DFT results

HfGeNbN4 in C222_1; DFT-r2SCAN; enthalpy of formation: -1.0 eV atom⁻¹
AuVO3 in Pm-3m; DFT-r2SCAN; ρ_calc: 9.14 g/cm^3; energy relative to competing phases: 472 meV per atom; cohesive energy E_c: 4.61 eV atom⁻¹; density of states at the Fermi level: 0.22 per eV per atom
Ca2OBr2 in P2_1/m; DFT-r2SCAN (remark: or more); largest principal effective mass of holes: 50 m_0
Ba4Ni3O9 in P321; r²SCAN+U (remark: the magnetic order is undecided); magnetic moment: 0.1 Bohr magnetons per atom
BaMgPdPtO6 in P-31m, (0001) surface; DFT-r2SCAN; specific surface energy: 0.9 J/m^2
Ca3Co2O7 in Cmc21; DFT-HSE06; calculated min. direct gap: 1.69 eV
ZrNbS4 in P-3m1; r²SCAN+rVV10; shear modulus: 29 GPa; Young's modulus (Y): 71 GPa
Ca2RhVO6 in P2_1/c; HSE06, on the structure from r²SCAN+U; ion-clamped dielectric constant from the HSE06 hybrid functional: 7.58
CuZnO2 in P42/mmc, temperature: 300; Boltzmann equation in the hybrid HSE06; mean relative phonon linewidth at room temperature (HSE06): 1.0 %; wave-like tunneling fraction of κ_L at room temperature from the Boltzmann transport equation with HSE06: 0.75 %
Ag2InIrO4 in P-31m, temperature: 300, grain: 50, mass of: In, mass: 27.0; Boltzmann equation in r²SCAN, with In's mass set to 27; share of κ_lat due to interband phonon tunnelling at room temperature (r2SCAN, Boltzmann equation, mass substitution on one element): 2.06 %; r2SCAN BTE 4ph share of heat-carrying phonon scattering at room temperature with mass substitution on one element: 15.0 %; phonon MFP at 50% κ_L accumulation at room temperature from the r2SCAN BTE with the atomic mass of one element modified: 124.7 nm; BTE-calculated LTC along the a axis at room temperature using r2SCAN with one element assigned a different mass: 18.99 W/(m K); b-direction κ_ph at room temperature from the Peierls–Boltzmann equation at the r²SCAN level, with one element assigned a different atomic mass: 18.99 W/(m K); c-axis lattice thermal conductivity at room temperature from the Boltzmann transport equation in r2SCAN with the atomic mass of one element altered: 10.99 W/(m K)
Ag2PdPtS4 in C2/m, temperature: 300; DFT-HSE06; κ_L along the highest-κ_L direction (BTE, HSE06, 300 K): 16.96 W/(m K); isotopically pure mean κ_L at room temperature (HSE06, BTE): 12.04 W/(m K); HSE06-BTE ratio of four-phonon to total scattering for heat-conducting modes at room temperature: 18.0 %; HSE06 BTE mean free path Λ_50 at 50% thermal conductivity accumulation at room temperature: 60.0 nm; lattice thermal conductivity κ_a at room temperature (Boltzmann transport, HSE06 hybrid functional): 12.22 W/(m K); lattice contribution to the thermal conductivity along b at room temperature (Boltzmann transport, HSE06 hybrid functional): 16.96 W/(m K)
Ti2SeS3 in C2/m; r²SCAN+rVV10; V/N: 20 A^3/atom